First-principles data

Q: What does r2SCAN give for ScCoAl2 (#225)?
A: The largest site-resolved magnetic moment is 0.96 μ_B, the volume magnetization μ0M is 0.00 T, the magnitude of the spin polarization at the Fermi level is 0.0 % and the lowest energy among non-FM spin configurations, referenced to FM is -26.8 meV per magnetic atom.

Q: What does r2SCAN give for AgBiS2 (silver bismuth sulfide) (#15)?
A: The ion-clamped dielectric constant is 11.68, the min ω_opt(Γ) is 14 1/cm, the highest zone-centre vibrational frequency including the LO shift is 276 1/cm and the mean polar phonon frequency is 17 1/cm.

Task: estimate the r2SCAN with spin-orbit coupling result for Sb2TeSe2 (#8).
Answer: r²SCAN band gap including spin–orbit coupling 0.42 eV

Q: What does HSE06 give for Bi2MgTiO6 (bismuth magnesium titanate) (#146)?
A: The static k value is 37.